Simulation summary

Formula & Space group & Case & Method & Remark & Result \\
\hline
tetragonal SrTiO3 & I4/mcm & Mo on Ti's site, charge +1, spin 1/2, about C1 symmetry, nucleus: Mo with 6 O at 1.86 to 2.02 Å, part of the defect and with the most spin & r²SCAN on HSE06 geometries & not checked against measurements; some of the distortion may be the host's own & eQV_zz/h for ⁹⁵Mo 0.61 MHz \\
the reaction HCHO* → CH2* + O* on Ru(0001) precovered with 1.3 cod per nm² & - & 1.59 nm² cell, cod: 1,5-cyclooctadiene & r²SCAN+rVV10//rev-vdW-DF2 & the same calculation in rev-vdW-DF2 missed its lab check on clean surfaces' barriers; any barrier to entering the layer is left out & saddle-point energy with respect to the gaseous reactant -0.70 eV \\
unpassivated InAs(110) surface & - & etch step *InCl2 + Cl2(g) → *InCl2-Cl + Cl (on 1 As) (Cl2 splitting its Cl-Cl bond; once the site has reacted with 2 Cl2), surface unit cell of 1.57 nm² & HSE06-D3(BJ)//r²SCAN+rVV10 & not checked against measurements & binding energy of the reactant on the surface before reaction (negative if bound) -0.48 eV; E_product − E_reactants for the same dissociation (reactants separated, product the lowest in energy found and possibly bonded otherwise than written) -2.61 eV \\
the reaction CH3OH* → CH3* + OH* on Ir(111) precovered with 1.9 acac per nm² & - & 1.61 nm² cell, acac: acetylacetonate & harmonic transition-state theory on optB88-vdW//rev-vdW-DF2 & the same calculation in rev-vdW-DF2 missed its lab check on clean surfaces' barriers; the barrier may be too high, as the path starts above the reactants' lowest state; only an estimate, as no saddle converged & log10 k_fwd (s⁻¹) at 200 °C -7.1; log10 k_fwd (s⁻¹) at 300 °C -3.4; log10 k_fwd (s⁻¹) at 400 °C -0.9; base-10 logarithm of the per-site reverse rate constant in s⁻¹ at 300 °C and unit coverages -6.2; log₁₀ of the reaction probability per gas-surface collision at 300 °C, without blocking by the layer -13.7 \\
elemental tantalum & Im-3m & random substitution of tantalum by ruthenium, concentration of 6.0 per 100 host sites & r²SCAN on PBEsol geometries & - & Fermi-level DOS per atom 1.1 states/(eV atom) \\
cobalt monosilicide & P213 & I bound to the Co vacancy & r²SCAN & not checked against measurements; the small cell strains the interstitial, raising its energy & log10 of the vacancy concentration per host atom required to trap 50% of the I at 100 °C -47.8; log10 of the vacancy concentration per host atom required to trap 50% of the I at 400 °C -26.4; log10 of the vacancy concentration per host atom required to trap 50% of the I at 800 °C -16.4 \\
MoSi2N4 homobilayer, layers parallel, sliding from AbBcBbA BcCaCcB into AbBcBbA CaAbAaC stacking & - & under 8 GPa of vertical compressive stress, atomic planes lettered upward, capitals mark anions & r²SCAN+rVV10 & this method missed its lab check & Frenkel–Kontorova width of a shear-type domain wall 4.12 nm \\
O interstitial near the amorphous HfO2/amorphous InGaZnO4 interface & - & 1.1 Å from interface 1 inside amorphous InGaZnO4, coordinated by 1 Hf + 1 O + 1 Zn in the +2 charge state and by 2 In + 1 Zn in the -2 state & HSE06 & one site in one model; a metastable level; includes a wider rearrangement of the stack; the defect moves or rebonds away from this site; not converged with the cell's size; this method missed its lab check & Et − Ev (+2/+1), a-InGaZnO4 1.42 eV; separation between the amorphous InGaZnO4 conduction-band edge and the +2/+1 trap level, EC − Et 1.20 eV; Et − Ev (+2/+1), a-HfO2 1.17 eV; separation between the amorphous HfO2 conduction-band edge and the +2/+1 trap level, EC − Et 4.39 eV; Et − Ev (+2/0), a-InGaZnO4 1.29 eV; Et − Ev (0/-1), a-InGaZnO4 1.15 eV \\